DFT results

1. a 4-atom Au cluster on bare ZrN(100), lowest form found, unreacted with the surface: r²SCAN+rVV10 (remark: this method missed its lab check) −E_form per atom of the adsorbed cluster, relative to isolated adatoms (positive = stable) 0.10 eV, adatom detachment energy (one atom, final state an isolated adatom) 0.21 eV, E_f/atom, referenced to the bulk metal 0.21 eV, Eb = (E_slab + n E_atom − E_cluster/slab)/n 3.61 eV, dissociation energy into adsorbed 2-atom and 2-atom clusters 0.20 eV
2. thermal ALD of RhSi on Si-terminated MnP-type RhSi(011) (axes b < a < c) from [RhCl(CO)2]2, then SiH3CH3, doses: 10 Pa for 2 s then 100 Pa for 10 s, with 5 s purges: a mean-field microkinetic model on r²SCAN+rVV10//rev-vdW-DF2 (worse than guessing on published processes) (remark: this model missed its lab check; growth from the precursor alone may be false; the model has no sink for the precursor's carbon, so any that stays limits growth; some by-products' volatility is assumed; saturation is unsure, as dense layers rebuild the surface; no growth of RhSi, with solid C favoured; that may be false, as this functional puts deposition too far uphill) net Rh GPC at 100 °C 0.00 atoms/nm², net Si GPC at 100 °C 0.00 atoms/nm²
3. gas-phase dissociative ionization e⁻ + GaMe(NCO) → GaMe + NCO⁺ + 2 e⁻: CCSD(T)//ωB97X-D3(BJ) (remark: not checked against measurements) thermodynamic energy threshold E_thr at 0 K 14.55 eV
4. the reaction CH3CCHCCH2* → CH3CCH* + CH2C* on Al/Rh-terminated RhAl(110): rev-vdW-DF2 (remark: this method missed its lab check; the barrier may be too low, as DFT didn't follow the whole path) ETS − EIS, with the adsorbed reactant as initial state 1.24 eV